Calculated properties

With BEEF-vdW, we obtain for La3Y2Si2O12 (C2/m) (remark: doubtful: it includes the strain energy of another functional's geometry) an enthalpy of mixing ΔH_mix from the C2/m end members Y₅Si₂O₁₂ and La₅Si₂O₁₂ of 0.250 meV/atom.